Computed values

[PBEsol + spin-orbit coupling] MgTa₃Ru₄ (I4/mmm): resistivity rise at 300 K = 0.36 % per K, resistivity at 77 K = 6.9 μΩ cm, resistivity of 8nm wire along best of three axes at 300 K = 54 μΩ cm, current weighted mean free path at 300 K = 5.4 nm, Drude lifetime at 300 K = 9.5 fs, electronic thermal conductivity by Wiedemann Franz at 300 K = 16 W/(m K)
[r2SCAN + spin-orbit coupling] orthorhombic FeSi₂ (remark: The undoped crystal's own electrons and holes change the coefficient by 10 μV/K or more up to 10¹⁹ per cm³ at 900 K, and the second set's often at heavier doping and lower temperature too. Those values hang on the gap, and on giving electrons and holes the same relaxation time. HSE06 gives these bands a gap of 1.60 eV): undoped Seebeck coefficient (a, 600 K) = 678 μV/K, undoped Seebeck coefficient (a, 900 K) = 385 μV/K, undoped Seebeck coefficient (b, 600 K) = 455 μV/K, undoped Seebeck coefficient (b, 900 K) = 202 μV/K, undoped Seebeck coefficient (c, 600 K) = 479 μV/K, undoped Seebeck coefficient (c, 900 K) = 198 μV/K
[r2SCAN meta-GGA] YInO₃ (Pnma): nearest neighbours (In–O) = 2.13 Å, nearest neighbours (Y–O) = 2.22 Å
[r2SCAN meta-GGA] Ti₂Ag (I4/mmm), at T = 600 K: median free path (heat carriers) = 5.4 nm, median speed (heat carriers) = 2.8 km/s, median lifetime (heat carriers) = 2.4 ps